Computed values

Within HSE06, Au₃AgIn₃Bi₂ in No. 20 is found to have a density of states within about 0.4 eV of the Fermi energy of 0.316 states/eV per atom.

SrCuMg₂F₈ in No. 65 was studied in r2SCAN, where its formation enthalpy equals -3.36 eV/atom.

Within mBJ, Na4CuI5 in R-3m is found to have a computed band gap of 2.75 eV.

Within HSE06+D3(BJ), CuGaCl4 in P-1 is found to have a computed band gap of 3.58 eV.

Within PBEsol, RuCoNiCu₂Al₅ in No. 38 (uniaxial strain ε = -2.4% along [001]) is found to have a density of states within about 0.2 eV of the Fermi energy of 0.300 states/eV per atom, a largest local spin magnetic moment μ_spin of 0.000 μ_B, an E_strained − E_unstrained of 4.974 meV/atom and a σ (uniaxial, tension positive) of -5.395 GPa.

Ni₂Cu in No. 164 was studied in LDA (VWN), where its magnetic moment equals 0.28 μB/atom.

Within SevenNet-0 (machine-learned potential), ordered In₀.₂Al₀.₈P₀.₄As₀.₆ in No. 119 is found to have a c44 of 34.97 GPa, a ν (Hill average) of 0.311, a calculated Vickers hardness (empirical relation) of 4.661 GPa, a speed of sound (longitudinal, polycrystalline) of 5.584 km s⁻¹, a transverse wave speed cT in a polycrystalline solid of 2.922 km s⁻¹ and a ΘD (elastic) of 340.2 K.

Co3Ni2 in P4/mmm was studied in PET-OMat-S (machine-learned potential), where its isotropic shear modulus μ (Hill approximation) equals 94.71 GPa, its Young's modulus (Voigt–Reuss–Hill average) equals 242.2 GPa, its c11 equals 353.3 GPa, its c12 equals 62.89 GPa, its c13 equals 136.7 GPa and its c33 equals 261.7 GPa.